DFT results

With r²SCAN+rVV10, we obtain for a single boron adatom on a bare MgO(100) surface a distance to the nearest O atom (at its lowest site) of 1.37 Å, a height above the clean surface's outermost atom (at its lowest site) of 1.38 Å, a Bader charge (at its lowest site) of 0.11 e and a magnitude of its Hirshfeld spin moment (at its lowest site) of 0.48 μB.